{"formula": "ZrPd5Ga2", "sg": "I4/mmm, no. 139", "xc": "r2SCAN", "interband ε2 at 3 eV": 21, "interband ε2 at 5 eV": 7.6}
{"formula": "ScPd5Se", "sg": "P4/mmm", "xc": "r2SCAN", "interband ε2 at 3 eV": 14, "interband ε2 at 5 eV": 8.1}
{"formula": "NbCuAuZn", "sg": "P4mm, no. 99", "xc": "r2SCAN", "interband ε2 at 0.5 eV": 60, "interband ε2 at 0.75 eV": 41, "interband ε2 at 1 eV": 46, "interband ε2 at 1.25 eV": 25, "interband ε2 at 1.5 eV": 15, "interband ε2 at 2 eV": 13}
{"formula": "CaAu3Sb2", "sg": "Immm", "xc": "r2SCAN", "interband ε2 at 0.5 eV": 41, "interband ε2 at 0.75 eV": 33, "interband ε2 at 1 eV": 33, "interband ε2 at 1.25 eV": 37, "interband ε2 at 1.5 eV": 40, "interband ε2 at 2 eV": 27}
{"formula": "TiCoIrAl", "sg": "F-43m", "xc": "r2SCAN", "interband ε2 at 3 eV": 26, "interband ε2 at 5 eV": 10}
{"formula": "Zr3Cu4Ge4", "sg": "Immm, no. 71", "xc": "r2SCAN", "interband ε2 at 3 eV": 18, "interband ε2 at 5 eV": 12}
{"formula": "La4PdS7", "sg": "C2/m, no. 12", "xc": "r2SCAN", "interband ε2 at 3 eV": 4.3, "interband ε2 at 5 eV": 7.7}
{"formula": "K2Au3", "sg": "Immm, no. 71", "xc": "r2SCAN", "interband ε2 at 3 eV": 3.3, "interband ε2 at 5 eV": 3.2}
{"formula": "LaYIn2", "sg": "Fm-3m, no. 225", "xc": "r2SCAN", "interband ε2 at 0.5 eV": 13, "interband ε2 at 0.75 eV": 25, "interband ε2 at 1 eV": 33, "interband ε2 at 1.25 eV": 51, "interband ε2 at 1.5 eV": 36, "interband ε2 at 2 eV": 23}
{"formula": "hR24-WB3", "sg": "R-3m, no. 166", "xc": "r2SCAN", "interband ε2 at 0.5 eV": 27, "interband ε2 at 0.75 eV": 17, "interband ε2 at 1 eV": 13, "interband ε2 at 1.25 eV": 12, "interband ε2 at 1.5 eV": 12, "interband ε2 at 2 eV": 12}
{"formula": "Sc5NiZn4", "sg": "P4/mmm", "xc": "r2SCAN", "interband ε2 at 3 eV": 11, "interband ε2 at 5 eV": 8.1}
{"formula": "Y2RuAuAl4", "sg": "Amm2", "xc": "r2SCAN", "interband ε2 at 0.5 eV": 58, "interband ε2 at 0.75 eV": 40, "interband ε2 at 1 eV": 25, "interband ε2 at 1.25 eV": 20, "interband ε2 at 1.5 eV": 21, "interband ε2 at 2 eV": 19}
{"formula": "PdAu5Zn2", "sg": "Pbam", "xc": "r2SCAN", "interband ε2 at 3 eV": 11, "interband ε2 at 5 eV": 5.4}
{"formula": "CaLaPt2Zn4", "sg": "Amm2", "xc": "r2SCAN", "interband ε2 at 0.5 eV": 76, "interband ε2 at 0.75 eV": 46, "interband ε2 at 1 eV": 35, "interband ε2 at 1.25 eV": 28, "interband ε2 at 1.5 eV": 24, "interband ε2 at 2 eV": 18}
{"formula": "La3Rh2PtSn3", "sg": "P-62m, no. 189", "xc": "r2SCAN", "interband ε2 at 0.5 eV": 26, "interband ε2 at 0.75 eV": 10, "interband ε2 at 1 eV": 12, "interband ε2 at 1.25 eV": 20, "interband ε2 at 1.5 eV": 25, "interband ε2 at 2 eV": 21}
{"formula": "MgTiPd6", "sg": "P4/mmm, no. 123", "xc": "r2SCAN", "interband ε2 at 0.5 eV": 30, "interband ε2 at 0.75 eV": 21, "interband ε2 at 1 eV": 19, "interband ε2 at 1.25 eV": 27, "interband ε2 at 1.5 eV": 40, "interband ε2 at 2 eV": 41}
{"formula": "CeRu4B4", "sg": "I4_1/acd, no. 142", "xc": "r2SCAN", "interband ε2 at 3 eV": 19, "interband ε2 at 5 eV": 8.3}
{"formula": "Bi5O2S5", "sg": "C2/m, no. 12", "xc": "r2SCAN", "interband ε2 at 3 eV": 17, "interband ε2 at 5 eV": 8.8}
{"formula": "TiMo5Si2", "sg": "P-4m2, no. 115", "xc": "r2SCAN", "interband ε2 at 0.5 eV": 58, "interband ε2 at 0.75 eV": 51, "interband ε2 at 1 eV": 40, "interband ε2 at 1.25 eV": 40, "interband ε2 at 1.5 eV": 39, "interband ε2 at 2 eV": 35}
{"formula": "SrMg11", "sg": "I4_1/amd, no. 141", "xc": "r2SCAN", "interband ε2 at 0.5 eV": 137, "interband ε2 at 0.75 eV": 124, "interband ε2 at 1 eV": 85, "interband ε2 at 1.25 eV": 55, "interband ε2 at 1.5 eV": 32, "interband ε2 at 2 eV": 14}
{"formula": "Ba3IrC4", "sg": "C2/m", "xc": "r2SCAN", "interband ε2 at 3 eV": 5.0, "interband ε2 at 5 eV": 4.3}
{"formula": "Mg2AgAu2", "sg": "C2/m, no. 12", "xc": "r2SCAN", "interband ε2 at 0.5 eV": 58, "interband ε2 at 0.75 eV": 40, "interband ε2 at 1 eV": 23, "interband ε2 at 1.25 eV": 15, "interband ε2 at 1.5 eV": 13, "interband ε2 at 2 eV": 13}
{"formula": "Sc3Pd4Sn", "sg": "P4/mmm", "xc": "r2SCAN", "interband ε2 at 3 eV": 7.8, "interband ε2 at 5 eV": 12}
{"formula": "ScTaFe2", "sg": "P4/mmm, no. 123", "xc": "r2SCAN", "interband ε2 at 0.5 eV": 53, "interband ε2 at 0.75 eV": 39, "interband ε2 at 1 eV": 27, "interband ε2 at 1.25 eV": 24, "interband ε2 at 1.5 eV": 25, "interband ε2 at 2 eV": 24}
{"formula": "ZrTiCu4", "sg": "P4/mmm", "xc": "r2SCAN", "interband ε2 at 0.5 eV": 48, "interband ε2 at 0.75 eV": 44, "interband ε2 at 1 eV": 32, "interband ε2 at 1.25 eV": 28, "interband ε2 at 1.5 eV": 31, "interband ε2 at 2 eV": 22}
{"formula": "HfCuAs2", "sg": "P4/nmm, no. 129", "xc": "r2SCAN", "interband ε2 at 0.5 eV": 24, "interband ε2 at 0.75 eV": 17, "interband ε2 at 1 eV": 25, "interband ε2 at 1.25 eV": 30, "interband ε2 at 1.5 eV": 26, "interband ε2 at 2 eV": 20}
{"formula": "NiCuSn2", "sg": "P-3m1, no. 164", "xc": "r2SCAN", "interband ε2 at 0.5 eV": 59, "interband ε2 at 0.75 eV": 35, "interband ε2 at 1 eV": 28, "interband ε2 at 1.25 eV": 20, "interband ε2 at 1.5 eV": 18, "interband ε2 at 2 eV": 21}
{"formula": "Zr2Nb2Pt", "sg": "I4/mmm", "xc": "r2SCAN", "interband ε2 at 3 eV": 14, "interband ε2 at 5 eV": 16}
{"formula": "HfCrZn4", "sg": "F-43m, no. 216", "xc": "r2SCAN", "interband ε2 at 0.5 eV": 25, "interband ε2 at 0.75 eV": 34, "interband ε2 at 1 eV": 15, "interband ε2 at 1.25 eV": 20, "interband ε2 at 1.5 eV": 26, "interband ε2 at 2 eV": 29}
{"formula": "Y2NiZn2", "sg": "C2/m", "xc": "r2SCAN", "interband ε2 at 3 eV": 9.3, "interband ε2 at 5 eV": 5.4}
{"formula": "Ti2Ni3Si", "sg": "P6_3/mmc, no. 194", "xc": "r2SCAN", "interband ε2 at 0.5 eV": 85, "interband ε2 at 0.75 eV": 63, "interband ε2 at 1 eV": 42, "interband ε2 at 1.25 eV": 32, "interband ε2 at 1.5 eV": 28, "interband ε2 at 2 eV": 25}
{"formula": "MgTi2Sn", "sg": "P4/mmm, no. 123", "xc": "r2SCAN", "interband ε2 at 3 eV": 13, "interband ε2 at 5 eV": 11}